Simulation summary

With r²SCAN+rVV10, we obtain for a surface N atom (bonded to 3 Si; 2.0 Å below the adsorbate-free surface's top heavy atom) beside reacted acetic acid (split into C2H3O2 (on Si) and H (on N)) on bare (101̄0)-oriented β-Si₃N₄ surface (coverage 0.76 per nm²) (remark: other products may be lower) a smallest bond length d(N–Si) of 1.73 Å and a N-Si bond length (max) of 1.75 Å.